{"compound": "KNi2S3", "space_group": "R-3m, #166", "method": "PBEsol, on the structure from r²SCAN, of the electrons alone, at long wavelengths", "n_PBEsol": 3.594, "PBEsol-calculated refractive-index anisotropy Δn": 1.907}
{"compound": "RbLiHfSe3", "space_group": "Cmcm", "method": "PBEsol, on the structure from r²SCAN, of the electrons alone, at long wavelengths", "n_PBEsol": 2.704, "PBEsol-calculated refractive-index anisotropy Δn": 0.853}
{"compound": "LaBr4O2(ClO2)", "space_group": "P-1, #2", "method": "PBEsol, on the structure from r²SCAN+rVV10, of the electrons alone, at long wavelengths", "n_PBEsol": 2.180, "PBEsol-calculated refractive-index anisotropy Δn": 0.909}
{"compound": "CsHgScSe3", "space_group": "Cmcm", "method": "PBEsol, on the structure from r²SCAN+rVV10, of the electrons alone", "n_PBEsol": 2.706, "PBEsol-calculated refractive-index anisotropy Δn": 0.748}
{"compound": "YAgO2", "space_group": "R-3m, #166", "method": "PBEsol, on the structure from HSE06, of the electrons alone, at long wavelengths", "n_PBEsol": 2.256, "PBEsol-calculated refractive-index anisotropy Δn": 0.061}
{"compound": "AgSb2Se3Cl", "space_group": "P21/m", "method": "PBEsol, on the structure from r²SCAN+rVV10, of the electrons alone, at long wavelengths", "n_PBEsol": 3.954, "PBEsol-calculated refractive-index anisotropy Δn": 1.360}
{"compound": "Rb2Ti2O5", "space_group": "C2/m, #12", "method": "PBEsol, on the structure from HSE06, of the electrons alone, at long wavelengths", "n_PBEsol": 1.897, "PBEsol-calculated refractive-index anisotropy Δn": 0.116}